CaMgP2Se6 (R3), 2D form, 2-layer-thick film; r2SCAN+rVV10; me*: 0.46 m_0
InGa3S4 (Cm); rev-vdW-DF2; me*: 0.17 m_0
K4Ta3BiO12 (Im-3m); PBEsol (remark: doubtful); me*: 0.27 m_0
CsMgTlF4 (I4mm); PBEsol (remark: doubtful); me*: 0.61 m_0
In3Ga2PAs4 (Cm); r2SCAN; me*: 0.03 m_0
Rb2Li2Zn2Te3S (C2); r2SCAN; me*: 0.22 m_0
Ba2Ag2AsSb (P-6m2); HISS; me*: 0.10 m_0
K2Cu2Si3C (I4mm); v2-sregTM; me*: 0.44 m_0